DFT results

With PET-MAD-S 1.6 (machine-learned potential), we obtain for AlN (aluminum nitride) a ΔH_f of -1.65 eV per atom. Measurements on it find a formation enthalpy of -318.6 kJ/mol (hexagonal).
Calculations on MgSn3Se4 (Pm-3m) with DFT (PBE) yield a ΔH_f of -0.58 eV per atom.
With vdW-DF-cx, we obtain for ordered In1.5Al0.5O3 (R3) (remark: doubtful: it includes the strain energy of another functional's geometry) a ΔH_f of -2.00 eV per atom.
Calculations on ordered Hf0.5Ti0.5Si2 (P2/c) with DFT (PBE) (remark: doubtful: it includes the strain energy of another functional's geometry) yield a ΔH_f of -0.52 eV per atom.